Within BEEF-vdW, a neutral Zr vacancy (site 3 of 3) in Zr5TiZn6 in Cmmm (36-atom cell) is found to have a DOS near EF (about ±0.4 eV) of 0.769 states/eV per atom.
The Ga_B defect (6-fold site) in hexagonal Ta7Ru6B8 in P6/m (substitution level 1/16) was studied in GGA-PBEsol, where its DOS near EF (about ±0.4 eV) equals 0.420 states/eV per atom.